DFT results

We ran r2SCAN meta-GGA on a dilute In impurity in C15 TiCr2 and found that its ΔH_sol(In) is 1.21 eV, its enthalpy of dissolution per In atom at saturation is 2.00 eV and its ΔV per In atom is 2.6 Å³.
When a dilute In impurity in ScHfN2 (R-3m, #166) is calculated with r2SCAN meta-GGA, the ΔH_sol(In) is 2.49 eV, the enthalpy of dissolution per In atom at saturation is 2.49 eV and the ΔV per In atom is 2.2 Å³.
When a dilute In impurity in ZrTi5C3 (C2/m, #12) is calculated with r2SCAN meta-GGA, the ΔH_sol(In) is 2.39 eV, the enthalpy of dissolution per In atom at saturation is 3.58 eV and the ΔV per In atom is 4.4 Å³.
When a dilute In impurity in Fe2Si3 (P-3m1, #164) is calculated with DFT (PBEsol), the ΔH_sol(In) is 1.82 eV, the enthalpy of dissolution per In atom at saturation is 1.82 eV and the ΔV per In atom is 10.0 Å³.
When a dilute In impurity in ordered TiGe0.5Si1.5 (Pmmn, #59) is calculated with r2SCAN meta-GGA, the ΔH_sol(In) is 1.07 eV, the enthalpy of dissolution per In atom at saturation is 1.07 eV and the ΔV per In atom is 9.5 Å³.